First-principles data

Within HISS, a near-interface W vacancy in the amorphous Al<sub>2</sub>O<sub>3</sub>/monolayer WSe<sub>2</sub> stack (3.2 Å into the monolayer WSe2 from interface 2, at a site bonded to 6 Se) (remark: one site in one model; a metastable level in HSE06; the carrier is trapped on other atoms nearby; the same calculation in HSE06 missed its lab check) is found to have a thermodynamic charge transition level ε(-1/-2) relative to the valence band maximum of monolayer WSe<sub>2</sub> of 0.99 eV.

Within r2SCAN+rVV10, a Se vacancy with added NH near the interface of amorphous HfO2 on monolayer WSe2 (1.6 Å into the monolayer WSe2 from interface 1) (remark: one site in one model; the passivant doesn't stay bonded at the defect; the same calculation in HSE06 missed its lab check) is found to have a thermodynamic charge transition level ε(0/-2) relative to the valence band maximum of monolayer WSe<sub>2</sub> of 1.40 eV.